According to rev-vdW-DF2 with HSE06 band edges, Er_Ti in rhombohedral BaTiO3 (with the pure elements as reservoirs) (remark: the guest's 4f shell is frozen; not checked against measurements) has a formation energy with Fermi level in mid gap of 0.95 eV and a most stable charge with Fermi level in mid gap of -1 e. At the r2SCAN+rVV10 level, the etch step (*O)3SiF + HBr(g) → (*O)2SiBrF + *OH (HBr breaking the Si-O back bond) on SiO2 (amorphous, OH surface density 4.1/nm²) (at the Si that starts bonded to F at 1.58, O at 1.60, O at 1.61 and O at 1.63 Å, whose 1.63 Å bond breaks, 1.45 nm² cell) (remark: one patch of a glass that a learned potential made; one site of one small amorphous model; the reference surface relaxed to a lower form; the surface is metastable, as it has a lower form) shows a highest occupied level of the slab (before the step, relative to vacuum) of -8.31 eV, a lowest unoccupied level of the slab (before the step, relative to vacuum) of -2.08 eV and a change in the cell's outward dipole (at the transition state, from the surface before the step) of -0.20 e Å. At the r2SCAN level, Se on As's site next to a vacancy of As in zinc-blende GaAs (F-43m) (net spin 1 μB at charge -1 and 0 μB at charge -2, in a metastable form at charge -1) (remark: one charge is never the lowest (negative U); the same atoms are lower as another defect; it has rearranged away from the named sites) shows a mass-weighted displacement ΔQ between the charge states (-1/-2) of 1.60 amu^½ Å and a largest displacement of an atom between the charge states (-1/-2) of 0.09 Å. According to r2SCAN-D4//ωB97X-D3(BJ), the gas-phase dissociative ionization e⁻ + Cr(CO)4(NCMe) → Cr(CO)3(NCMe) + CO⁺ + 2 e⁻ (NCMe: acetonitrile) (remark: not checked against measurements) has a thermochemical threshold energy at 0 K of 15.27 eV. According to HSE06, indium interstitial close to the amorphous Al2O3/amorphous InGaZn4O7 interface (0.7 Å into the amorphous InGaZn4O7 from interface 2, bonded to 5 O at charge +3, bonded to 5 O at charge +1) (remark: one site in one model; the defect moves or rebonds away from this site; this method missed its lab check) has an isotropic Zn-67 hyperfine coupling of the atom with the most spin (charge state +2) of 628.2 MHz. According to HSE06 on r2SCAN geometries, a Zn atom (bonded to 4 O; 2.46 Å from the defect) at interstitial H (charge -1; as a hydroxyl; nearest metals Ga at 2.3 Å, Zn at 2.5 Å, In at 2.6 Å, In at 2.8 Å and Zn at 2.8 Å) in amorphous 3:1:2 indium-gallium-zinc oxide (remark: such values missed their lab check; a learned potential made the glass; it may ionize in a larger cell; metals trap two of the electrons, and in HSE06 such forms are almost never as stable as charge +1) has a quadrupole coupling C_Q of ⁶⁷Zn of 14.7 MHz. According to rev-vdW-DF2, a bilayer of PtSSe (Se-Pt-S from the bottom) on H-MoTe2 midway between AbA BaC and AbA CbA stacking (sites lettered from the bottom, anions in capitals, strained to a common lattice) (remark: not checked against measurements) has an electrostatic potential step (vacuum above minus below) of -854.8 mV. At the r2SCAN level, an In atom (bonded to 5 O; 3.79 Å from the defect) at interstitial H (charge +1; as a hydroxyl; nearest metals Ga at 2.5 Å, In at 2.6 Å, In at 2.6 Å, In at 2.9 Å and In at 3.1 Å) in amorphous 5:1:3 indium-gallium-zinc oxide (remark: not checked against measurements; a learned potential made the glass; without the cell's charged background, about 0.2 eV higher per unit of positive charge; with the core hole its sign may differ) shows an initial-state In 1s binding-energy shift (relative to its element's mean in the defect-free film) of 0.17 eV and an initial-state In 1s binding-energy shift (relative to the same atom without the defect) of 0.01 eV. At the HISS level, a Si vacancy with added H near the interface of SiO2 on 4H-SiC(11-20) (2.3 Å into the 4H-SiC from interface 1) (remark: one site in one model; not checked against measurements) shows a binding energy (positive if bound) relative to a free H atom (charge -2 before and after) of 4.38 eV, a binding energy (positive if bound) relative to a free H atom (charge -3 before and after) of 4.43 eV and a binding energy (positive if bound) relative to a free H atom (Fermi level at the CBM of 4H-SiC) of 4.43 eV. At the r2SCAN+rVV10 level, adsorbed CHF3 on bare Pt(111) (coverage 0.94 per nm², intact) shows a deformation energy of the surface of 0.00 eV, a deformation energy of the adsorbate of 0.00 eV, an interaction energy of the deformed adsorbate and surface of -0.30 eV, a nonlocal dispersion term of the adsorption energy of -0.20 eV, a zero-point energy change on adsorption of 0.00 eV and a highest harmonic wavenumber of the adsorbate of 3031 cm-1. At the r2SCAN+rVV10 level, HfO2:Sc,H (P21/c monoclinic) with 6.25% cation-site Sc and 3.12% anion-site H (stress-free, one quasi-random Hf30Sc2O62H2 cell) shows an effective coordination number of Sc of 6.8, a mean bond length of Sc of 2.143 Å, an effective coordination number of Hf of 6.7, a mean bond length of Hf of 2.123 Å, an effective coordination number of O of 3.5 and a mean bond length of O of 2.124 Å. According to HSE06 ΔSCF on r2SCAN+rVV10 geometries, a C atom (in C2H5; bonded to 2 H and C, and to Zr of the surface; C-C 1.52 Å, C-surface Zr 2.27 Å) of the adsorbed product of the step ZnEt* → Zn* + Et* (earlier: ZnEt2 dissociates at its bond to Et) on clean m-ZrO2(-111) (coverage 0.75 per nm²) (remark: its lab check passed, but had no case like this; the product may have lower forms) has a core-level C 1s binding energy (from the vacuum level of the adsorbate-free surface, calibrated to one measured line) of 287.62 eV. At the r2SCAN+rVV10 on rev-vdW-DF2 geometries level, an ordered monolayer of the amine C8H19N (R-NH2 → RNH2*, R = octyl) on bare CoSi2(111), ending in a Si-Co-Si trilayer (4.1 molecules per nm², 2 per cell) (remark: not checked against measurements; not every molecule is bonded to the surface) shows a reaction energy per molecule (from the uncoated surface and the gas, negative if favourable) of -1.44 eV. According to finite-field PBEsol, those unreacted Si-H bonds that were held in place (8 per cell) around the step Cl* + H* → HCl(g) (at two bonded surface atoms (Si-Cl and Si-H)) on otherwise H-terminated Si(110) (1.3 nm² cell) (remark: not checked against measurements; the product may have lower forms; each bond is taken as a local mode) has a summed infrared intensity of their stretches (after the step, field normal to the surface) of 57 km/mol. At the HISS level, substitutional S on the O site near the interface of amorphous HfO2 on monolayer MoS2 (1.4 Å into the amorphous HfO2 from interface 2, at a site bonded to 3 Hf) (remark: one site in one model; a metastable level in HSE06; includes a wider rearrangement of the stack; the same calculation in HSE06 missed its lab check) shows a transition level above valence band of monolayer MoS2 (+1/0) of 0.83 eV. According to DD-PBE0, an O vacancy occupied by one H in amorphous indium–gallium–tin–zinc oxide with In:Ga:Sn:Zn = 2:1:1:2 (remark: a learned potential made the glass; not checked against measurements; in r2SCAN it would probably ionise first at some sites) has a standard deviation over sites of the lowest single-hop barrier (charge +1, from H on metal to a hydroxyl) of 0.31 eV. According to PBE0-D3(BJ)//ωB97X-D3(BJ), the gas-phase formation of Hf(OH)4 and HCl from Hf(OH)3Cl and H2O by protonolysis (remark: the same calculation in ωB97M-V missed its lab check on activation energies; the saddle lies below the separated products) has an activation enthalpy at 298 K (from separated reactants, singlet path) of 17.2 kJ/mol. According to r2SCAN+rVV10//rev-vdW-DF2, H transfer to the surface (Si3H8* → SiH3SiH2SiH2* + H*) on the Si-terminated Mo3Si(110) slab with a preadsorbed O layer of 17.0 atoms nm⁻² (1.35 nm² cell) (remark: the same calculation in rev-vdW-DF2 missed its lab check on clean surfaces' barriers; the layer has a lower arrangement that the search missed; the surface itself rearranges; counts from the reactant's rearranged layer; the top may be too high, as its layer is in a higher form than the reactant's; the search may have missed a lower arrangement of the layer; may include a further rebuilding of the surface; a lower path, on which other bonds change too, may exist; it binds differently on the clean surface) has an energy of the transition state less that on the clean surface, both relative to the gas of 2.59 eV. According to optB86b-vdW on r2SCAN geometries, vacancy-mediated migration of Ca in Ni3Si (Pm-3m) (on Ni's site, paired with a vacancy of Ni, rich limits set by the pure elements or spontaneous vacancies, ignoring other compounds) (remark: the same calculation in r2SCAN missed its lab check; diffusion in real samples may be far faster) has an activation energy of diffusion with equilibrium vacancies (Ni-rich) of 2.14 eV and an activation energy of diffusion with equilibrium vacancies (Si-rich) of 1.54 eV. At the LAK on r2SCAN geometries level, a Zn atom (bonded to 4 O; 3.18 Å from the defect) at interstitial H (charge -1; as a hydroxyl; nearest metals Zn at 2.5 Å, Zn at 2.6 Å, Zn at 2.7 Å, Zn at 2.8 Å and Zn at 2.9 Å) in amorphous indium zinc oxide with an atomic In:Zn ratio of 1:2 (remark: such values missed their lab check; a learned potential made the glass; it may ionize in a larger cell; metals trap two of the electrons, and in HSE06 such forms are almost never as stable as charge +1; includes a lasting rearrangement of the glass) shows a quadrupole coupling C_Q of ⁶⁷Zn of -3.9 MHz. According to r2SCAN+rVV10 with HSE06 band edges, interstitial Mn in wurtzite CdS (P63mc) (with the pure elements as reservoirs) (remark: a lower state may be missing; not checked against measurements) has a formation energy with Fermi level in mid gap of -0.02 eV and a most stable charge with Fermi level in mid gap of 2 e. At the HSE06 level, the Zn_Al-Ti_Al associate in wurtzite AlN (P63mc) (charge +1, spin 1/2, about Cs symmetry, nucleus: N with 4 Al at 1.89 to 1.90 Å, 2.93 Å from the atom with the most spin, mean of 2 alike) shows a principal ¹⁴N hyperfine value (smallest in size) of -0.04 MHz, a principal ¹⁴N hyperfine value (middle in size) of -0.07 MHz, a principal ¹⁴N hyperfine value (largest in size) of 7.43 MHz and a core-polarization part of the isotropic ¹⁴N hyperfine coupling of -2.38 MHz. According to PBEsol ΔSCF on r2SCAN+rVV10 geometries, a surface Si atom (bonded to 3 N, and to Cl of the adsorbate; 0.3 Å below the adsorbate-free surface's top heavy atom) beside the adsorbed product of the step SiCl3* → SiCl2* + Cl* (earlier: Si2Cl6 dissociates at its bond to SiCl3; SiCl3 = trichlorosilyl) on β-Si3N4 (0001) surface without adsorbates (coverage 0.67 per nm²) (remark: its lab check passed, but had no case like this; the surface is metastable, as it has a lower form; the product may have lower forms) has a core-level Si 2p3/2 binding energy (from the vacuum level of the adsorbate-free surface, calibrated to one measured line) of 107.08 eV and a core-level Si 2p3/2 binding-energy shift (relative to the substrate's own line) of 0.36 eV. According to LDA on r2SCAN+rVV10 geometries, the 180° domain wall on (010) in polar orthorhombic (Pca21) Hf0.911Si0.089O2 (with the tetragonal pattern reversed and the polar layers in register, which is locally Pbca, one random arrangement of 168 sites) (remark: not checked against measurements) has a wall energy of 4 mJ/m².